[transition-state theory on r2SCAN+rVV10] non-crystalline SiO₂ bearing 4.1 fluorine atoms per nm², etch step (*O)2SiF2 + HF(g) + NH3(g) → (*O)SiF3 + *OH + NH3(g) (HF breaking the Si-O back bond, with NH3 as the proton's relay; once the site has reacted with 1 HF), reacting Si: initial d(Si-F) = 1.56, 1.57 Å, d(Si-O) = 1.60, 1.60 Å, 1.60 Å bond broken, 1.45 nm² supercell (remark: this method missed its lab check on barriers; one patch of a glass that a learned potential made; one site of one small amorphous model; the products lie above the transition state; the surface is metastable, as it has a lower form): log10 of the barrier-crossing rate constant in s⁻¹, from an intermediate, at 25 °C = 9.8, log10 of the barrier-crossing rate constant in s⁻¹, from an intermediate, at 250 °C = 11.5
[transition-state theory on HSE06-D3(BJ)//r2SCAN+rVV10 with a ωB97M-V cluster correction] β-Si3N4(0001) with 6.0 OH and 6.0 NH per nm², etch step (*N)Si(OH)3 + H2O(g) + H2O(g) → *NH + H2O(g) + Si(OH)4(g) (H2O breaking the last Si-N back bond, with a second H2O as the proton's relay; once the site has reacted with 2 H2O), 1.50 nm² cell (remark: r2SCAN+rVV10 missed its lab check on barriers; a higher saddle may lie on the way; the reference surface relaxed to a lower form; the surface is metastable, as it has a lower form): log10 of the rate constant in s⁻¹ for reaction from the adsorbed state at 25 °C = -23.9, log10 of the rate constant in s⁻¹ for reaction from the adsorbed state at 250 °C = -9.2, log10 of the rate constant in s⁻¹ for reaction from the adsorbed state at 600 °C = -1.5
[transition-state theory on r2SCAN+rVV10] Si(100)-(2×1), with one H on each dimer atom, reaction Si-H* + GeBr4 → Si-GeBr3* + HBr (ligand exchange on a hydrogen-ended surface), 1.18 nm² cell (remark: not checked against measurements): log10 of the rate constant (s⁻¹) for reaction from the adsorbed state at 300 °C = 0.2, log10 of the rate constant (s⁻¹) for reaction from the adsorbed state at 400 °C = 2.1
[transition-state theory on rev-vdW-DF2//r2SCAN+rVV10] (001)-(2×1) surface of Si with a Ge surface layer one atom thick, clean away from the reaction site, reaction AsH2* → AsH* + H* (decomposition of an adsorbed fragment; the group's H moves to a surface Ge atom that is two bonds from its site, and its As atom bonds to a surface Ge atom that is two bonds from its site) at the two atoms of one dimer (Ge-AsH2 and Ge-H), A = 2.36 nm² per surface cell (remark: r2SCAN+rVV10 missed its lab check on barriers; a bare dimer is flat rather than buckled in some state; a spin crossing wasn't calculated; a state with two lone dangling bonds may have a lower, spin-polarized form; its electronic state is in doubt): log10 of the rate constant in s⁻¹ at 400 °C = 5.9, log10 of the rate constant in s⁻¹ at 600 °C = 7.4, log10 of the rate constant in s⁻¹ at 800 °C = 8.4, log10 of the rate constant in s⁻¹ at 1000 °C = 9.1